Calculated properties

## Pd4ScAs2 (space group P42/mnm)
PET-OMAD-S (machine-learned potential) results
c44: 42.04 GPa
νH: 0.429
vL (polycrystal): 4.343 km s⁻¹
transverse acoustic velocity vT in polycrystalline form: 1.528 km s⁻¹
ΘD (elastic): 203.9 K

## Hf2Nb2S7Te (space group Cm)
r2SCAN+D3(BJ) results
electronic density of states near the Fermi level (within about 0.4 eV): 0.449 states/eV per atom

## Pd5ZrSc4 (space group P4/mmm), (110) slab, 4.6 Å film
DFT-r2SCAN results
avg. NN distance rNN: 2.669 Å
film thickness (nucleus to nucleus): 2.431 Å
closest atom–atom distance: 2.665 Å

## Zr8C4O (space group P-4m2), neutral C vacancy (site 1 of 3), 26-atom cell, from the pure elements
DFT-HSE06 results
remark: doubtful: it includes the strain energy of another functional's geometry
defect formation enthalpy ΔHf: 2.38 eV

## Ni5Pt2 (space group C2/m), (001) slab, 17.0 Å film
DFT-PBEsol results
surface energy: 2.63 J/m²

## Y8Si3PTe4 (space group R-3m), neutral Te(Si), 32-atom cell, from the pure elements
DFT-PBEsol results
defect formation enthalpy ΔHf: -1.33 eV

## GeSc2Te4 (space group I-4m2), (100) slab, 14.6 Å film
DFT-r2SCAN results
electron affinity (EA): 4.20 eV

## Ga2ZnIr3 (space group P4/mmm), (110) slab, 8.5 Å film
r2SCAN+SOC results
electron work function: 5.08 eV

## Au2Sr2Ge3 (space group P21/m), neutral Au(i), 28-atom cell
vdW-DF3-opt1 results
electronic density of states near the Fermi level (within about 0.4 eV): 0.346 states/eV per atom

## BiSbV2O8 (space group I-4)
DFT-HSE06 results
remark: doubtful: the cell and its end members may not have kept one structure
BiVO4–SbVO4 mixing energy (I41/a endmembers as reference): 2.149 meV per atom

## AuSbTe (space group C2/c)
DFT-r2SCAN results
hole effective mass (harmonic mean over directions): 0.207 mₑ

## Pt3Mo (space group P4/mmm), Mn(Mo), 1 in 9
DFT-r2SCAN results
electronic density of states near the Fermi level (within about 0.4 eV): 0.755 states/eV per atom
degree of spin polarisation around EF: 2.52 %
total spin moment per cell: 3.926 Bohr magnetons
maximum site-projected spin moment: 3.976 Bohr magnetons

## Sc10Sb3As3 (space group P-62m)
DFT (LDA) results
electronic density of states near the Fermi level (within about 0.4 eV): 0.831 states/eV per atom

## FeSc3C4 (space group Immm)
r2SCAN+rVV10 results
electronic density of states near the Fermi level (within about 0.2 eV): 0.317 states/eV per atom
degree of spin polarisation around EF: -23.80 %
maximum site-projected spin moment: 1.883 Bohr magnetons

## RhLuNaSb (space group Imm2)
WC results
calculated Eg: 0.00 eV

## Ba2MgAsSb (space group Cmc21)
DFT-HSE06 results
heat of formation: -1.14 eV/atom

## Mn4YLaSi4 (space group P4/mmm), Re(Mn), 1 in 12
DFT-r2SCAN results
electronic density of states near the Fermi level (within about 0.4 eV): 0.567 states/eV per atom
degree of spin polarisation around EF: -20.98 %
total spin moment per cell: 25.97 Bohr magnetons
maximum site-projected spin moment: 3.034 Bohr magnetons

## Sc5Se4S (space group I4/m), neutral V(Sc) (next to 2 S and 4 Se), 30-atom cell, from the pure elements
PET-MAD-S 1.6 (machine-learned potential) results
defect formation enthalpy ΔHf: 0.76 eV

## AlCoCr2Y2 (space group C2/m)
DFT-r2SCAN results
remark: doubtful: it includes the strain energy of another functional's geometry
Y2Cr3Al–Y2Co3Al mixing energy (R-3m endmembers as reference): -1.739 meV per atom

## Al3Fe2Ru (space group P4/mmm), (110) slab, 4.1 Å film
PBEsol+SOC results
net spin moment: 0.71 μB/atom

## Ga3PSb2 (space group P3m1), neutral V(Sb) (site 2 of 2), 24-atom cell, from the pure elements
LAK results
remark: doubtful: it includes the strain energy of another functional's geometry
defect formation enthalpy ΔHf: 2.24 eV

## PbZr2C MAX phase, (11-20) slab, 8.4 Å film
vdW-DF results
electronic density of states near the Fermi level (within about 0.2 eV): 0.515 states/eV per atom

## Nb2B3 (space group C2/c)
SOGGA results
electronic density of states near the Fermi level (within about 0.4 eV): 0.287 states/eV per atom

## AgFr2F6 (space group Fm-3m), Cu(Ag), 1 in 4
DFT-HSE06 results
electronic density of states near the Fermi level (within about 0.4 eV): 0.125 states/eV per atom
degree of spin polarisation around EF: 98.93 %
total spin moment per cell: 4 Bohr magnetons
maximum site-projected spin moment: 1.282 Bohr magnetons